Simulation summary

- Li1 Mg2 Sb1 Te1 (P3m1, trigonal): r²SCAN+rVV10 lowest zone-centre optical mode frequency 71 cm-1, highest zone-centre vibrational frequency including the LO shift 319 cm-1, mean polar phonon frequency 136 cm-1
- I2 O2 Pb2 Zn1 (C2/m, monoclinic): r2SCAN clamped-ion permittivity ε∞ computed with the r2SCAN functional 6.17
- indium chromium bromide InCrBr₃ (C2/c, monoclinic): r²SCAN+rVV10 hole effective mass in the heaviest direction 10.78 mₑ, energy separation between the highest and second-highest valence bands at the VBM k-point 0.04 eV, closest approach in energy of the next band to the lowest conduction band in the vicinity of the CBM 0.00 eV, smallest energy separation to the next band among states near the valence band maximum 0.00 eV
- Cs1 F3 Hf1 O1 (P-62m, hexagonal): r²SCAN+rVV10 D_calc 5.73 g/cm^3, cohesive energy 5.83 eV atom⁻¹
- potassium aluminum arsenide KAlAs₂ (Fmmm, orthorhombic): r²SCAN+rVV10 D_calc 3.30 g/cm^3, cohesive energy 3.09 eV atom⁻¹, total density of states (TDOS) at EF 0.03 per eV per atom
- indium gallium sulfide InGaS₃ (Cmc2₁, orthorhombic): r2SCAN electron effective mass 0.27 mₑ
- lead aluminum sulfide PbAl₂S₄ (I422, tetragonal): r²SCAN+rVV10 E_f -1.10 eV atom⁻¹
- As1 Br1 S1 (Ama2, orthorhombic): HSE06+D3 E_f -0.23 eV atom⁻¹